First-principles data

Formula & Symmetry & Case & Theory & Remark & Binding energy (of the most stable configuration found, positive if they attract) [eV] \\
\hline
copper & #225 & interstitial-substitutional C-Cl pair (Cl on the Cu site), 108-atom host supercell & PBEsol on rescaled r2SCAN geometries & not checked against measurements & 0.184 \\